Formula & Space group & Case & Theory & Remark & Result & measured \\
\hline
As4S5 & P21/m & at 2 GPa & r²SCAN+D3(BJ) & without LO-TO splitting & top zone-centre optical mode 388 1/cm & - \\
Co6 Lu1 Sc1 Ti4 & I4/mmm & P = 7.5 GPa & DFT-PBEsol & - & DOS within ~0.4 eV of EF 0.941 states/eV per atom; electron spin polarization in an energy window around EF -0.17 %; maximum local spin moment 0.106 μ_B & - \\
B1 Ca1 Ir1 & P-6m2 & - & DFT (LDA) & - & ΔEf -0.59 eV per atom & - \\
Ge2 Pb1 Se1 Te2 & P3m1 & - & DFT (LDA) & without LO-TO splitting & top zone-centre optical mode 180 1/cm & - \\
Ba1 Ga1 Ir1 Ti1 & F-43m & - & DFT-r2SCAN & without LO-TO splitting & top zone-centre optical mode 177 1/cm & - \\
Cr1 Cu3 & Pm-3m & - & DFT-HSE06 & not the ground state & DOS within ~0.2 eV of EF 0.226 states/eV per atom; electron spin polarization in an energy window around EF -29.58 %; G_VRH 39.31 GPa; VRH Young's modulus 105.1 GPa; elastic tensor component C11 132.9 GPa; elastic tensor component C12 94.59 GPa & - \\
Ca6 Se8 Zr1 & Fm-3m & P = 2 GPa & PBEsol0 & - & atomic volume 25.5 Å^3/atom & - \\
Mo1 Pt6 Zn1 & P4/mmm & - & DFT-HSE06 & doubtful: it includes the strain energy of another functional's geometry & ΔEf -0.41 eV per atom & - \\
Cd3 Co1 O4 & Pmmm & - & DFT-r2SCAN & doubtful: the run may have ended in a false, metastable or unconverged electronic or spin state & DOS within ~0.4 eV of EF 0.298 states/eV per atom; frequency of the highest optical mode at Γ in the computed cell 498.0 1/cm & - \\
Rh1 Ta1 & P4/mmm & - & HSE12 & - & lowest Γ-point phonon frequency excluding acoustic modes (imaginary reported as negative) 139.3 1/cm & - \\
Cd1 S2 Se2 Zn3 & Amm2 & - & r²SCAN+rVV10 & - & atomic volume 22.2 Å^3/atom & - \\
TiTaCu4 & Immm & - & HISS & - & DOS within ~0.4 eV of EF 0.295 states/eV per atom & - \\
Ag1 Na1 Te1 & P63/mmc & - & HSEsol & - & theoretical direct gap Eg,dir 1.062 eV & - \\
Ni3PdIn8 & Pm-3m & - & DFT-PBEsol & - & theoretical VBM–CBM gap 0.00 eV & - \\
Ba2 La1 O6 Sb1 & C2/m & at the lattice parameters of Ba2LaBiO6 & DFT-PBEsol & without LO-TO splitting & top zone-centre optical mode 651 1/cm & - \\
Al4 Co3 Pt1 & P4/mmm & - & DFT (LDA) & - & ΔEf -0.73 eV per atom & - \\
Ge2 Hf2 Nb1 Ti1 & P-4m2 & - & DFT-r2SCAN & - & phonon-limited basal-plane resistivity at 300 K 25.96 μΩ-cm; c-axis electron-phonon resistivity at 300 K 39.79 μΩ-cm; electron-phonon coupling constant λ 0.345; mean free path of electrons at 300 K 5.628 nm & - \\
Al2InGa2As5 & Cm & - & DFT-PBEsol & - & atomic volume 23.7 Å^3/atom & - \\
Al5 As1 P4 & Imm2 & - & PET-OMat-S+D3(BJ) (machine-learned potential) & - & G_VRH 44.83 GPa; VRH Young's modulus 114.3 GPa; Poisson's ratio (Hill) 0.275; Vickers hardness HV from an empirical formula 6.769 GPa; aggregate compressional wave velocity VP 7.349 km/s; transverse wave speed cT in a polycrystalline solid 4.094 km/s & - \\
F6 Mn1 Sn1 & P-1 & - & DFT-HSE06 & - & maximum local spin moment 4.479 μ_B & - \\
Cd1 Pb1 S1 Se1 & P3m1 & - & HSEsol & - & theoretical direct gap Eg,dir 2.026 eV & - \\
B2 Ba1 Se5 Sr1 & P1 & - & RS-DDH & - & theoretical direct gap Eg,dir 3.551 eV & - \\
Ir1 Nb6 Sn1 & Pm-3 & - & DFT-r2SCAN & doubtful & electron-phonon coupling constant λ 1.411; mean free path of electrons at 300 K 1.190 nm & - \\
Ga2 Ge1 Sn1 Sr3 & Imm2 & - & BLYP & - & DOS within ~0.2 eV of EF 0.291 states/eV per atom & - \\
Ca2 Fe1 O3 & Immm & - & DFT-PBEsol & - & incompressibility 115 GPa & - \\
hcp Zn & P63/mmc & initial structure: hcp & r²SCAN+D3(BJ) & - & theoretical VBM–CBM gap 0.00 eV & band gap = 0 eV (a metal, no gap) \\
Br6 Cs2 Fr1 I3 & C2/m & - & DFT-HSE06 & - & theoretical direct gap Eg,dir 2.900 eV & - \\
Al1 Ta1 Ti1 W1 & F-43m & - & rSCAN & - & atomic volume 16.3 Å^3/atom & - \\
HfNbCu2Si4 & P4mm & - & DFT-HSE06 & - & DOS within ~0.2 eV of EF 0.139 states/eV per atom & - \\
AgInSe2 & R3m & - & PBEsol+D3 & - & theoretical VBM–CBM gap 0.00 eV & AgInSe2 (I-42d): band gap = 1.2 eV \\
Bi1 O4 Sc1 & P2/c & - & vdW-DF & doubtful: it includes the strain energy of another functional's geometry & ΔEf -1.96 eV per atom & - \\
C2 Si1 W1 & R3m & - & DFT-PBEsol & - & atomic volume 11.5 Å^3/atom & - \\